Computed values

DFT (LDA) gives Mg3PbO4 (space group I4mm) a mean electron effective mass of 0.80 electron masses.
DFT (LDA) predicts that a (10-10)-oriented Al5InSb6 surface (space group P31m) (6.5 Å thick layer) has an electron affinity of 4.74 eV.